Relaxed structures from a DFT study of the etch step (*O)SiF3 + HF(g) + NH3(g) → *OH + NH3(g) + SiF4(g) (HF breaking the last Si-O back bond, with NH3 as the proton's relay; once the site has reacted with 2 HF) on α-quartz SiO2(10-10) with 7.6 vicinal silanols per nm²

They can include metastable forms, forms that only their symmetry keeps from distorting, and reference structures, such as a clean host or a free molecule. Many lattices were held, and may come from another functional. Learned potentials proposed many of the starting structures, and made any amorphous part.

A slab (3 F, 21 H, 69 O and 30 Si atoms), relaxed in r2SCAN+rVV10 with the first 50 atoms held:
123
Lattice="11.1211 0 0 0.9374 11.7659 0 0 0 25" pbc="T T F"
O 2.27 1.44 6
O 9.13 3.794 6
O 4.869 6.147 6
O 11.729 8.5 6
O 7.468 10.853 6
H 9.507 0.821 6.15
H 1.326 1.627 6.058
H 5.245 3.174 6.15
H 8.186 3.98 6.058
H 0.985 5.527 6.15
H 3.925 6.333 6.058
H 7.845 7.88 6.15
H 10.785 8.686 6.058
H 3.584 10.234 6.15
H 6.524 11.04 6.058
O 10.154 1.363 6.607
O 5.893 3.716 6.607
O 1.633 6.069 6.607
O 8.493 8.422 6.607
O 4.232 10.776 6.607
Si 2.844 0.477 7.166
Si 9.704 2.83 7.166
Si 5.443 5.183 7.166
Si 1.182 7.536 7.166
Si 8.042 9.889 7.166
O 4.239 1.069 7.729
O 11.099 3.422 7.729
O 6.838 5.776 7.729
O 2.577 8.129 7.729
O 9.437 10.482 7.729
O 1.736 0.404 8.335
O 8.596 2.757 8.335
O 4.335 5.111 8.335
O 11.195 7.464 8.335
O 6.935 9.817 8.335
O 6.589 1.14 8.897
O 2.328 3.493 8.897
O 9.188 5.846 8.897
O 4.928 8.199 8.897
O 11.788 10.553 8.897
Si 5.005 1.33 9.123
Si 0.744 3.684 9.123
Si 7.604 6.037 9.123
Si 3.343 8.39 9.123
Si 10.203 10.743 9.123
Si 8.002 1.723 9.425
Si 3.741 4.076 9.425
Si 10.601 6.429 9.425
Si 6.34 8.782 9.425
Si 2.079 11.135 9.425
O 9.015 0.487 9.647
O 4.737 2.831 9.658
O 0.483 5.186 9.656
O 7.343 7.542 9.652
O 3.089 9.9 9.652
O 4.494 0.275 10.224
O 0.22 2.625 10.227
O 7.049 4.98 10.206
O 2.77 7.35 10.221
O 9.621 9.686 10.196
O 1.015 0.152 10.838
O 7.789 2.495 10.818
O 3.558 4.884 10.814
O 10.381 7.209 10.815
O 6.097 9.54 10.827
Si 0.693 1.648 11.419
Si 7.5 3.982 11.387
Si 3.228 6.356 11.406
Si 10.092 8.699 11.39
Si 5.764 11.004 11.417
H 3.678 11.464 11.867
O 2.096 2.161 12.05
O 11.461 9.284 11.999
O 8.863 4.522 12.066
O 4.55 6.985 12.099
O 4.394 10.981 12.314
O 7.049 11.442 12.272
O 6.28 3.899 12.435
O 10.633 1.564 12.5
O 2.018 6.197 12.468
O 8.902 8.598 12.476
H 3.271 9.695 12.869
O 9.587 11.656 13.001
O 6.959 6.924 13.139
O 4.404 2.275 13.321
O 11.184 4.573 13.308
O 2.637 9.105 13.319
Si 7.115 0.14 13.436
Si 5.407 7.194 13.444
Si 1.075 9.514 13.437
Si 2.808 2.47 13.483
Si 9.598 4.846 13.465
Si 10.044 0.514 13.598
Si 5.856 2.908 13.646
Si 1.508 5.211 13.633
Si 8.366 7.611 13.644
O 6.924 1.707 13.766
O 0.93 11.09 13.796
O 2.559 4.02 13.878
O 9.4 6.39 13.868
O 5.26 8.709 14.045
O 4.889 6.157 14.609
O 11.483 8.655 14.594
H 2.326 0.641 14.731
O 2.166 1.588 14.663
O 9.058 3.877 14.665
H 0.731 7.783 14.814
O 7.651 11.046 14.778
O 9.768 1.236 15.007
H 9.548 2.187 14.975
O 5.997 3.723 15.04
H 8.134 3.961 14.953
H 5.587 4.613 15.033
O 1.501 6.146 14.984
H 4.007 6.314 14.975
O 8.149 8.362 15.039
H 7.974 9.321 15.014
F 4.094 10.754 15.22
Si 4.679 9.306 15.409
H 7.91 11.448 15.614
H 1.23 5.728 15.807
F 3.566 8.381 16.028
F 5.794 9.446 16.504

A slab (4 F, 25 H, 1 N, 69 O and 30 Si atoms), relaxed in r2SCAN+rVV10 with the first 50 atoms held:
129
Lattice="11.1211 0 0 0.9374 11.7659 0 0 0 25" pbc="T T F"
O 2.27 1.44 6
O 9.13 3.794 6
O 4.869 6.147 6
O 11.729 8.5 6
O 7.468 10.853 6
H 9.507 0.821 6.15
H 1.326 1.627 6.058
H 5.245 3.174 6.15
H 8.186 3.98 6.058
H 0.985 5.527 6.15
H 3.925 6.333 6.058
H 7.845 7.88 6.15
H 10.785 8.686 6.058
H 3.584 10.234 6.15
H 6.524 11.04 6.058
O 10.154 1.363 6.607
O 5.893 3.716 6.607
O 1.633 6.069 6.607
O 8.493 8.422 6.607
O 4.232 10.776 6.607
Si 2.844 0.477 7.166
Si 9.704 2.83 7.166
Si 5.443 5.183 7.166
Si 1.182 7.536 7.166
Si 8.042 9.889 7.166
O 4.239 1.069 7.729
O 11.099 3.422 7.729
O 6.838 5.776 7.729
O 2.577 8.129 7.729
O 9.437 10.482 7.729
O 1.736 0.404 8.335
O 8.596 2.757 8.335
O 4.335 5.111 8.335
O 11.195 7.464 8.335
O 6.935 9.817 8.335
O 6.589 1.14 8.897
O 2.328 3.493 8.897
O 9.188 5.846 8.897
O 4.928 8.199 8.897
O 11.788 10.553 8.897
Si 5.005 1.33 9.123
Si 0.744 3.684 9.123
Si 7.604 6.037 9.123
Si 3.343 8.39 9.123
Si 10.203 10.743 9.123
Si 8.002 1.723 9.425
Si 3.741 4.076 9.425
Si 10.601 6.429 9.425
Si 6.34 8.782 9.425
Si 2.079 11.135 9.425
O 9.014 0.487 9.646
O 4.741 2.833 9.66
O 0.481 5.187 9.654
O 7.344 7.542 9.651
O 3.084 9.897 9.653
O 4.449 0.264 10.187
O 7.06 4.991 10.224
O 2.766 7.344 10.21
O 9.621 9.686 10.195
O 0.241 2.642 10.259
O 0.975 0.144 10.833
O 7.813 2.507 10.814
O 3.56 4.881 10.813
O 10.379 7.211 10.816
O 6.101 9.541 10.83
Si 0.671 1.624 11.437
Si 7.473 3.972 11.399
Si 3.184 6.343 11.4
Si 10.045 8.69 11.393
Si 5.821 11.033 11.384
O 2.076 2.08 12.123
O 11.364 9.277 12.098
O 7.169 11.569 12.069
H 3.88 11.699 12.091
O 8.802 4.515 12.155
O 4.469 6.968 12.163
O 6.223 3.859 12.405
O 1.919 6.161 12.39
O 8.799 8.566 12.415
O 4.509 11.015 12.367
O 10.594 1.528 12.501
H 3.275 9.782 12.783
O 9.572 11.617 13.135
O 6.869 6.926 13.219
O 2.641 9.17 13.203
Si 7.06 0.113 13.434
O 4.371 2.283 13.398
O 11.13 4.615 13.429
Si 2.774 2.48 13.545
Si 9.546 4.888 13.528
Si 5.307 7.183 13.515
Si 1.094 9.544 13.451
Si 1.484 5.25 13.65
Si 8.279 7.632 13.626
Si 10.025 0.524 13.657
Si 5.846 2.888 13.653
O 6.909 1.693 13.767
O 2.518 4.041 13.864
O 9.359 6.452 13.89
O 0.909 11.092 13.886
O 5.184 8.694 14.114
O 11.754 8.523 14.624
O 4.809 6.134 14.675
O 7.393 11.055 14.669
O 2.143 1.637 14.758
O 8.989 4.013 14.805
H 7.654 10.119 14.822
H 2.362 0.708 14.89
H 8.02 3.964 14.945
H 1.321 7.114 14.872
O 9.84 1.309 15.046
H 9.541 2.232 15.013
O 6.063 3.755 15.015
H 5.604 4.621 15.025
O 1.595 6.153 15.002
H 3.89 6.195 14.982
O 8.083 8.493 14.973
H 11.073 8.658 15.342
F 4.061 10.784 15.261
Si 4.607 9.323 15.464
H 8.843 8.478 15.644
F 3.43 8.446 16.04
H 11.438 5.845 16.287
H 9.856 5.328 16.4
F 10.054 8.367 16.468
F 5.69 9.392 16.592
H 10.26 7.024 16.701
N 10.551 5.954 16.812
H 10.692 5.714 17.788

A slab (3 F, 21 H, 69 O and 30 Si atoms), relaxed in r2SCAN+rVV10 with the first 50 atoms held:
123
Lattice="11.1211 0 0 0.9374 11.7659 0 0 0 25" pbc="T T F"
O 2.27 1.44 6
O 9.13 3.794 6
O 4.869 6.147 6
O 11.729 8.5 6
O 7.468 10.853 6
H 9.507 0.821 6.15
H 1.326 1.627 6.058
H 5.245 3.174 6.15
H 8.186 3.98 6.058
H 0.985 5.527 6.15
H 3.925 6.333 6.058
H 7.845 7.88 6.15
H 10.785 8.686 6.058
H 3.584 10.234 6.15
H 6.524 11.04 6.058
O 10.154 1.363 6.607
O 5.893 3.716 6.607
O 1.633 6.069 6.607
O 8.493 8.422 6.607
O 4.232 10.776 6.607
Si 2.844 0.477 7.166
Si 9.704 2.83 7.166
Si 5.443 5.183 7.166
Si 1.182 7.536 7.166
Si 8.042 9.889 7.166
O 4.239 1.069 7.729
O 11.099 3.422 7.729
O 6.838 5.776 7.729
O 2.577 8.129 7.729
O 9.437 10.482 7.729
O 1.736 0.404 8.335
O 8.596 2.757 8.335
O 4.335 5.111 8.335
O 11.195 7.464 8.335
O 6.935 9.817 8.335
O 6.589 1.14 8.897
O 2.328 3.493 8.897
O 9.188 5.846 8.897
O 4.928 8.199 8.897
O 11.788 10.553 8.897
Si 5.005 1.33 9.123
Si 0.744 3.684 9.123
Si 7.604 6.037 9.123
Si 3.343 8.39 9.123
Si 10.203 10.743 9.123
Si 8.002 1.723 9.425
Si 3.741 4.076 9.425
Si 10.601 6.429 9.425
Si 6.34 8.782 9.425
Si 2.079 11.135 9.425
O 9.013 0.485 9.646
O 4.741 2.833 9.658
O 0.482 5.188 9.653
O 7.344 7.543 9.655
O 3.084 9.897 9.654
O 4.447 0.263 10.189
O 0.225 2.635 10.242
O 7.071 4.99 10.226
O 2.777 7.348 10.218
O 9.617 9.691 10.204
O 0.973 0.143 10.835
O 7.812 2.503 10.817
O 3.573 4.883 10.812
O 10.371 7.212 10.815
O 6.108 9.543 10.83
Si 0.67 1.632 11.427
Si 7.519 3.98 11.401
Si 3.19 6.34 11.405
Si 10.049 8.689 11.391
Si 5.802 11.03 11.389
H 3.82 11.632 12.047
O 2.077 2.105 12.081
O 8.878 4.521 12.101
O 11.373 9.267 12.092
O 7.137 11.568 12.097
O 4.486 6.96 12.169
O 6.291 3.9 12.437
O 1.922 6.164 12.381
O 8.819 8.557 12.446
O 4.475 10.986 12.354
O 10.599 1.545 12.498
H 3.255 9.727 12.871
O 9.571 11.635 13.108
O 4.397 2.276 13.296
O 6.867 6.92 13.323
O 2.614 9.141 13.316
Si 7.065 0.14 13.429
O 11.181 4.612 13.441
Si 2.807 2.49 13.492
Si 9.591 4.834 13.519
Si 5.285 7.186 13.54
Si 1.065 9.549 13.464
Si 10.022 0.544 13.649
Si 5.845 2.906 13.643
Si 8.315 7.58 13.621
Si 1.53 5.257 13.67
O 6.907 1.709 13.775
O 2.58 4.049 13.822
O 9.364 6.396 13.883
O 0.9 11.102 13.863
O 5.195 8.723 14.086
O 2.191 1.628 14.7
O 8.997 3.897 14.71
O 4.755 6.191 14.722
O 11.637 8.565 14.656
O 7.444 11.061 14.682
H 7.814 10.173 14.832
H 2.485 0.728 14.872
H 8.05 3.937 14.935
O 9.831 1.294 15.048
H 9.547 2.225 15.036
O 5.969 3.743 15.027
H 5.506 4.605 15.047
O 1.745 6.144 15.007
H 3.81 6.221 14.971
H 1.336 7.034 15.018
O 8.33 8.524 14.967
H 10.754 8.711 15.015
F 4.347 10.874 15.337
Si 4.737 9.361 15.477
H 7.913 8.201 15.773
F 3.518 8.609 16.117
F 5.918 9.245 16.515
